Q: What does r²SCAN+rVV10 give for monoclinic HfS4Sn in #10 (at 300 K)?
A: The lattice thermal conductivity (a) is 5.0 W/(m K), the lattice thermal conductivity (b) is 8.9 W/(m K) and the lattice thermal conductivity (c) is 1.3 W/(m K).

Q: What does r²SCAN+rVV10 give for orthorhombic ordered BaSe0.2S0.8 in #71 (at 600 K)?
A: The lattice thermal conductivity (a) is 2.8 W/(m K), the lattice thermal conductivity (b) is 2.7 W/(m K) and the lattice thermal conductivity (c) is 2.3 W/(m K).

Q: What does r²SCAN+U give for tetragonal MnO2Zn in #122 (at 300 K)?
A: The lattice thermal conductivity is 26 W/(m K), the isotopically pure lattice thermal conductivity is 27 W/(m K), the lattice thermal conductivity in 100 nm grains is 14 W/(m K), the lattice thermal diffusivity is 9.7 mm²/s, the isochoric heat capacity is 2.69 MJ/(m³ K) and the heat capacity weighted anharmonic linewidth percent of frequency is 0.83.

Q: What does DFT (r2SCAN) give for orthorhombic CaMg2Se3 in #71 (at 300 K)?
A: The lattice thermal conductivity is 3.1 W/(m K), the isotopically pure lattice thermal conductivity is 3.1 W/(m K), the lattice thermal conductivity in 100 nm grains is 2.2 W/(m K), the lattice thermal diffusivity is 1.8 mm²/s, the isochoric heat capacity is 1.75 MJ/(m³ K) and the heat capacity weighted anharmonic linewidth percent of frequency is 4.9.

Task: estimate the r²SCAN+rVV10 result for AsSBr in P21/c (at 300 K).
Answer: lattice thermal conductivity (a) 0.58 W/(m K), lattice thermal conductivity (b) 1.5 W/(m K) and lattice thermal conductivity (c) 1.0 W/(m K)

Task: estimate the DFT (r2SCAN) result for monoclinic BaO9TeW2 in #4 (at 300 K).
Answer: lattice thermal conductivity 1.2 W/(m K), isotopically pure lattice thermal conductivity 1.2 W/(m K), lattice thermal conductivity in 100 nm grains 1.1 W/(m K), lattice thermal diffusivity 0.54 mm²/s, isochoric heat capacity 2.21 MJ/(m³ K) and heat capacity weighted anharmonic linewidth percent of frequency 3.0

Task: estimate the r²SCAN+U result for trigonal AsCrO6Ti in #163 (at 300 K).
Answer: lattice thermal conductivity 15 W/(m K), isotopically pure lattice thermal conductivity 15 W/(m K), lattice thermal conductivity in 100 nm grains 8.3 W/(m K), lattice thermal diffusivity 5.0 mm²/s, isochoric heat capacity 2.95 MJ/(m³ K) and heat capacity weighted anharmonic linewidth percent of frequency 1.6

Q: What does DFT (r2SCAN) give for trigonal CN2O2Yb2 in #164 (at 300 K)?
A: The lattice thermal conductivity (a) is 10 W/(m K), the lattice thermal conductivity (b) is 10 W/(m K) and the lattice thermal conductivity (c) is 4.8 W/(m K).

Q: What does DFT (r2SCAN) give for CuGePS in R3m (at 600 K)?
A: The lattice thermal conductivity (a) is 8.4 W/(m K), the lattice thermal conductivity (b) is 8.4 W/(m K) and the lattice thermal conductivity (c) is 7.3 W/(m K).

Task: estimate the DFT (r2SCAN) result for orthorhombic Ca2ClO4V in #57 (at 300 K).
Answer: lattice thermal conductivity 2.1 W/(m K), isotopically pure lattice thermal conductivity 2.1 W/(m K), lattice thermal conductivity in 100 nm grains 1.9 W/(m K), lattice thermal diffusivity 0.98 mm²/s, isochoric heat capacity 2.12 MJ/(m³ K) and heat capacity weighted anharmonic linewidth percent of frequency 3.2

Q: What does r²SCAN+rVV10 give for monoclinic PScSe4 in #12 (at 600 K)?
A: The lattice thermal conductivity (a) is 1.6 W/(m K), the lattice thermal conductivity (b) is 0.84 W/(m K) and the lattice thermal conductivity (c) is 0.37 W/(m K).

Task: estimate the r²SCAN+rVV10 result for Mg2In2Se5 in P-3m1 (at 300 K).
Answer: lattice thermal conductivity (a) 4.9 W/(m K), lattice thermal conductivity (b) 4.9 W/(m K) and lattice thermal conductivity (c) 0.94 W/(m K)